First-principles data

1. PtLaAs in No. 109: DFT (r2SCAN) enthalpy of formation -1.5 eV per atom
2. Rb2SnCd2Te4 in C2/m: r2SCAN+SOC enthalpy of formation -0.8 eV per atom
3. PtMo₃Ti₄ in No. 47: DFT-PBEsol enthalpy of formation -0.4 eV per atom
4. ScSr₂O₃H in No. 107: DFT (r2SCAN) enthalpy of formation -2.8 eV per atom
5. NiPtIrHf in No. 47: r2SCAN+rVV10 enthalpy of formation -0.8 eV per atom
6. Nb₂Hf₂CN₂ in No. 44: DFT (LDA) enthalpy of formation -1.5 eV per atom
7. Ga₄AuRu₂ in No. 139: BEEF-vdW enthalpy of formation -0.1 eV per atom
8. IrAl₂ in No. 12: DFT (LDA) (remark: doubtful: it includes the strain energy of another functional's geometry) enthalpy of formation -0.6 eV per atom